First-principles data

unsupported (-101) nanosheet comprising 8 cationic layers of m-ZrO2 (P21/c), with 1 HCl taken up on each face per 35 Å² cell by r2SCAN+rVV10 (remark: not checked against measurements) -> mean nearest-neighbor cation–anion distance in cation layer 1 from the surface (two-face average) 2.146 angstrom, mean nearest-neighbor cation–anion distance in cation layer 2 from the surface (two-face average) 2.143 angstrom, mean nearest-neighbor cation–anion distance in cation layer 3 from the surface (two-face average) 2.144 angstrom, mean nearest-neighbor cation–anion distance in cation layer 4 from the surface (two-face average) 2.143 angstrom